According to r²SCAN, Brᵢ migration in intermetallic TiAl₃ (#139) (minimum-energy state with Br replacing and expelling an Al atom, at the highest saddle for diffusion within the (001) plane, 3 Al and 2 Ti around Br, displaced host Al) has a vibrational energy ħω of Br in the fixed host (lowest of three modes) of 20 meV, a vibrational energy ħω of Br in the fixed host (middle of three modes) of 25 meV and a vibrational energy ħω of Br in the fixed host (highest of three modes) of 38 meV.
According to r²SCAN, Br in an interstitial position in vanadium silicide (VSi₂) (#180) (ground-state site, kick-out geometry with Br on the Si site, Br neighbors: 5 V and 9 Si, matrix Si shifted off-lattice) has a vibrational energy ħω of Br in the fixed host (lowest of three modes) of 23 meV, a vibrational energy ħω of Br in the fixed host (middle of three modes) of 23 meV and a vibrational energy ħω of Br in the fixed host (highest of three modes) of 26 meV.
At the r²SCAN level, bromine trapped by the nitrogen vacancy in zirconium nitride (ZrN) (#225) (6 Zr and 12 N around the bromine atom) shows a vibrational energy ħω of Br in the fixed host (lowest of three modes) of 31 meV, a vibrational energy ħω of Br in the fixed host (middle of three modes) of 31 meV and a vibrational energy ħω of Br in the fixed host (highest of three modes) of 31 meV.